La2O in P4/mmm, (110) facet, 7.7 Å film; MACE-MPA-0 (machine-learned potential); surface energy: 0.77 J/m2
CsI5Tl4 in Immm, (001) facet, 12.5 Å film; PET-OMat-S (machine-learned potential); surface energy: 0.10 J/m2
Pd2Au2AgCu2 in C2/m, (001) surface, 17.7 Å film; HSEsol (remark: doubtful: it includes the strain energy of another functional's geometry); surface energy: 1.50 J/m2
Ni2TeY2 in P-6m2, (11-20) facet, 4.0 Å film; SevenNet-0 (machine-learned potential); surface energy: 0.84 J/m2